Relaxed structures from a DFT study of the reaction chd* → cyclo[CH2CHCHCHCHCH]* + H* on Ir(111) precovered with 2.9 CH2CHCH2 per nm²

They can include metastable forms and reference structures, such as a clean host or a free molecule. Learned potentials proposed many of the starting structures, and made any amorphous part.

A slab (C9H15Ir96), relaxed in rev-vdW-DF2 with the first 64 atoms held:
120
Lattice="10.9144 0 0 -5.4572 9.4522 0 0 0 27.5" pbc="T T F"
Ir 1.364 0.788 6
Ir 4.093 0.788 6
Ir 6.822 0.788 6
Ir 9.55 0.788 6
Ir 0 3.151 6
Ir 2.729 3.151 6
Ir 5.457 3.151 6
Ir 8.186 3.151 6
Ir -1.364 5.514 6
Ir 1.364 5.514 6
Ir 4.093 5.514 6
Ir 6.822 5.514 6
Ir -2.729 7.877 6
Ir 0 7.877 6
Ir 2.729 7.877 6
Ir 5.457 7.877 6
Ir 0 0 8.228
Ir 2.729 0 8.228
Ir 5.457 0 8.228
Ir 8.186 0 8.228
Ir -1.364 2.363 8.228
Ir 1.364 2.363 8.228
Ir 4.093 2.363 8.228
Ir 6.822 2.363 8.228
Ir -2.729 4.726 8.228
Ir 0 4.726 8.228
Ir 2.729 4.726 8.228
Ir 5.457 4.726 8.228
Ir -4.093 7.089 8.228
Ir -1.364 7.089 8.228
Ir 1.364 7.089 8.228
Ir 4.093 7.089 8.228
Ir 0 1.575 10.456
Ir 2.729 1.575 10.456
Ir 5.457 1.575 10.456
Ir 8.186 1.575 10.456
Ir -1.364 3.938 10.456
Ir 1.364 3.938 10.456
Ir 4.093 3.938 10.456
Ir 6.822 3.938 10.456
Ir -2.729 6.301 10.456
Ir 0 6.301 10.456
Ir 2.729 6.301 10.456
Ir 5.457 6.301 10.456
Ir -4.093 8.665 10.456
Ir -1.364 8.665 10.456
Ir 1.364 8.665 10.456
Ir 4.093 8.665 10.456
Ir 1.364 0.788 12.684
Ir 4.093 0.788 12.684
Ir 6.822 0.788 12.684
Ir 9.55 0.788 12.684
Ir 0 3.151 12.684
Ir 2.729 3.151 12.684
Ir 5.457 3.151 12.684
Ir 8.186 3.151 12.684
Ir -1.364 5.514 12.684
Ir 1.364 5.514 12.684
Ir 4.093 5.514 12.684
Ir 6.822 5.514 12.684
Ir -2.729 7.877 12.684
Ir 0 7.877 12.684
Ir 2.729 7.877 12.684
Ir 5.457 7.877 12.684
Ir 6.823 2.34 14.901
Ir 9.556 2.348 14.895
Ir 1.376 2.353 14.893
Ir 4.115 2.368 14.931
Ir -2.727 4.725 14.899
Ir 0.009 4.737 14.879
Ir 2.752 4.727 14.929
Ir 5.456 4.714 14.902
Ir -4.097 7.097 14.897
Ir -1.354 7.108 14.9
Ir 1.384 7.093 14.927
Ir 4.095 7.087 14.919
Ir -2.723 9.448 14.903
Ir 0.009 9.445 14.934
Ir 2.737 9.438 14.917
Ir 5.456 9.447 14.925
Ir 2.733 1.597 17.026
Ir 1.331 3.938 17.044
Ir 5.518 6.278 17.039
Ir 8.226 1.591 17.054
Ir 6.857 3.919 17.074
Ir -1.358 3.951 17.065
Ir -2.718 6.292 17.07
Ir -0.015 6.29 17.058
Ir 1.411 8.66 17.143
Ir 5.497 1.538 17.19
Ir 0.029 1.616 17.155
Ir 2.704 6.281 17.159
Ir 4.114 8.634 17.158
Ir -4.095 8.668 17.182
Ir -1.399 8.661 17.154
Ir 4.12 3.91 17.267
C 5.487 0.577 19.177
C 0.539 1.228 19.185
C 4.74 8.562 19.198
C -4.828 9.192 19.17
C -1.23 9.236 19.2
C 1.243 9.171 19.196
C 3.96 5.094 19.29
C 2.757 5.921 19.257
C 3.982 3.678 19.409
H 7.593 0.252 19.545
H 3.354 0.36 19.535
H 1.473 1.726 19.488
H 4.918 5.606 19.456
H 1.85 5.388 19.574
H 4.77 7.538 19.578
H 3.058 3.174 19.706
H 1.113 8.225 19.747
H 5.525 1.458 19.837
H -0.298 1.629 19.78
H 4.895 3.231 19.803
H 2.854 6.886 19.766
H -1.161 8.291 19.765
H -4.057 8.733 19.814
H 3.993 9.149 19.758
